We ran RPBE on rescaled r2SCAN geometries on a freestanding 1.05-nm-thick (110)-oriented thin film of Al1 Ru1 (space group Pm-3m) (5 atomic layers, with 7.9 N atoms/nm² adsorbed in an ordered layer on the top face) (remark: not checked against measurements) and found that its [E(slab + n N) − E(slab) − (n/2) E(N2)]/n without ZPE is 0.15 eV.
When a freestanding 1.84-nm-thick (110)-oriented thin film of Al2 Cu1 (space group I4/mcm) (17 atomic layers, both faces Al-terminated and cut 1.35 Å above the next Al layer, with 4.9 N atoms/nm² adsorbed in an ordered layer on the top face) is calculated with RPBE on rescaled r2SCAN geometries (remark: not checked against measurements), the [E(slab + n N) − E(slab) − (n/2) E(N2)]/n without ZPE is -0.58 eV.